monoclinic Cd₂Zn₂SeTe₃ [No. 8] by HSE06 -> me* 0.11 m0